{"formula": "RbTlHg2Se4", "sg": "#23", "xc": "r²SCAN+rVV10", "hole effective mass along the b axis [m_e]": 1.6, "hole eff. mass (a direction) [m_e]": 1.8, "hole eff. mass (c direction) [m_e]": 6.7}